Simulation summary

1. CFeW in Pnma: r2SCAN magnetic moment per atom 0.00 μB per atom
2. Ge2Rh3V in Pmc21: r2SCAN magnetic moment per atom 0.44 μB per atom
3. TlNiO3 in R3: r2SCAN magnetic moment per atom 0.00 μB per atom
4. AcCrAsF in P4/nmm: r2SCAN magnetic moment per atom 0.00 μB per atom
5. DyB3O6 in C2: r2SCAN+rVV10 (remark: 4f moments left out) magnetic moment per atom 0.00 μB per atom
6. MnNb2Si2 in P4/mbm: r2SCAN magnetic moment per atom 0.00 μB per atom
7. rutile MgF2 in P42/mnm: r2SCAN magnetic moment per atom 0.00 μB per atom
8. germanium difluoride in P212121: r2SCAN+rVV10 magnetic moment per atom 0.00 μB per atom
9. Pt2ScSn2Ta in I-42d: r2SCAN magnetic moment per atom 0.00 μB per atom
10. AlRbSi in P63/mmc: r2SCAN+rVV10 magnetic moment per atom 0.00 μB per atom
11. CaCu5-type Cu5La: r2SCAN magnetic moment per atom 0.00 μB per atom
12. Fe3AsO6 in P1: r2SCAN (remark: the magnetic order is undecided) magnetic moment per atom 0.00 μB per atom